Computed values

SiO2 on Si(001) under 1.5% biaxial tension, Si dangling bond (backed by three Si, a model of the Pb1 centre) (charge +1; 1.4 Å into the Si from the interface; nearest its centre are Si at 0.0 Å, Si at 2.3 Å and Si at 2.3 Å) in a stack
functional: PBEsol on HSE06 geometries
remark: atoms' shifts narrowly missed their lab check; one small model of the interface
defect-induced initial-state O 1s CLS of a single atom at 3.9 Å from the centre of the defect: 0.35 eV